## Ti3Ga intermetallic in Pmmn, orthorhombic
r²SCAN results
nearest neighbours (Ti–Ti): 2.69 Å
nearest neighbours (Ti–Ga): 2.74 Å

## YPt2Zn9 intermetallic in I4_1/amd, tetragonal
r²SCAN results
nearest neighbours (Zn–Zn): 2.53 Å
nearest neighbours (Pt–Zn): 2.59 Å
nearest neighbours (Y–Zn): 3.24 Å

## protactinium plutonium oxide Pa3PuO8 in Pm-3m, cubic
r²SCAN+U results
nearest neighbours (Pa–O): 2.35 Å
nearest neighbours (Pu–O): 2.42 Å

## Zr2Cu2Ga3 intermetallic in Cmcm, orthorhombic
r²SCAN results
nearest neighbours (Cu–Ga): 2.38 Å
nearest neighbours (Zr–Ga): 2.85 Å

## SrIrAl5 intermetallic in P4/mmm, tetragonal
r²SCAN results
nearest neighbours (Ir–Al): 2.56 Å
nearest neighbours (Sr–Al): 3.09 Å

## thallium magnesium tin oxide Tl2MgSnO6 in R3, rhombohedral
r²SCAN results
nearest neighbours (Sn–O): 2.05 Å
nearest neighbours (Mg–O): 2.08 Å
nearest neighbours (Tl–O): 2.18 Å

## RaPb2P2 in R-3m
r²SCAN+rVV10 results
nearest neighbours (Pb–P): 2.82 Å
nearest neighbours (Ra–P): 3.28 Å

## YRh2Ga3 intermetallic in Cmcm, orthorhombic
r²SCAN results
nearest neighbours (Rh–Ga): 2.46 Å
nearest neighbours (Y–Ga): 2.98 Å

## ErAcO3 in Pnma
r²SCAN results
nearest neighbours (Er–O): 2.23 Å
nearest neighbours (Ac–O): 2.48 Å

## MnAgAuGa intermetallic in P-4m2, tetragonal
r²SCAN results
nearest neighbours (Mn–Ag): 2.76 Å
nearest neighbours (Mn–Au): 2.76 Å
nearest neighbours (Ag–Ga): 2.77 Å
nearest neighbours (Au–Ga): 2.77 Å

## In2Ga3Bi2 intermetallic in C2/m, monoclinic
r²SCAN+rVV10 results
nearest neighbours (Ga–Ga): 2.62 Å
nearest neighbours (In–Ga): 2.94 Å
nearest neighbours (Ga–Bi): 3.04 Å

## YCo4Al intermetallic in F-43m, cubic
r²SCAN results
nearest neighbours (Co–Co): 2.45 Å
nearest neighbours (Co–Al): 2.88 Å
nearest neighbours (Y–Co): 2.88 Å